the gas-phase ion-pair formation e⁻ + Mo(NtBu)2(OH)2 → Mo(NtBu)(OH)2⁻ + NtBu⁺ (rearranged) + e⁻ | ωB97M-V//ωB97X-D3(BJ) (remark: not checked against measurements) | 0 K thermochemical limit for the reaction 9.45 eV
formation of the TaF₄(AsH₃)⁺/F⁻ ion pair in electron collisions with free TaF₅(AsH₃) molecules | PBE0-D3(BJ)//ωB97X-D3(BJ) (remark: not checked against measurements) | 0 K thermochemical limit for the reaction 9.41 eV
gas-phase dissociative ionization e⁻ + GeCl3(Me-amd) → GeCl3 + Me-amd⁺ (rearranged) + 2 e⁻, Me-amd: N,N'-dimethylacetamidinato | r2SCAN-D4//ωB97X-D3(BJ) (remark: not checked against measurements) | 0 K thermochemical limit for the reaction 11.31 eV
dissociative attachment process e + SeOCl₂ → Cl + SeOCl⁻ in the gas phase | CCSD(T)//ωB97X-D3(BJ) (remark: not checked against measurements; a ground state's spin is unsure) | 0 K thermochemical limit for the reaction 0.09 eV
gas-phase electron-impact dissociative ionization e + SeBr₃ → SeBr₂⁺ + Br + 2e | PBE0-D3(BJ)//ωB97X-D3(BJ) (remark: not checked against measurements) | 0 K thermochemical limit for the reaction 9.75 eV
electron-induced heterolysis AlH₂(SiH₃) → AlH₂⁺ + SiH₃⁻ in the gas phase | PBE0-D3(BJ)//ωB97X-D3(BJ) (remark: not checked against measurements) | 0 K thermochemical limit for the reaction 8.76 eV
gas-phase dissociative electron attachment e⁻ + FeCpCl → FeCl⁻ + Cp | PBE0-D3(BJ)//ωB97X-D3(BJ) (remark: not checked against measurements) | 0 K thermochemical limit for the reaction 2.20 eV
gas-phase electron-impact dissociative ionization e + TaO(OH) → Ta(OH)⁺ + O + 2e | PBE0-D3(BJ)//ωB97X-D3(BJ) (remark: not checked against measurements; a ground state's spin is unsure) | 0 K thermochemical limit for the reaction 14.76 eV